At the SCAN level, ZnCdGe2O6 [R3] shows an effective mass of electrons of 0.22 m_e.